DFT results

Compound; Space group; Functional; Volume [Å^3/atom]
Mg2FeRh3S8; R3m, no. 160; r2SCAN; 18.3
TlPrTe2; R-3m, no. 166; r²SCAN+rVV10; 36.5
ScMnBe4; F-43m, no. 216; r2SCAN; 10.9
MgRh3H4; P4/mmm, no. 123; r2SCAN; 8.8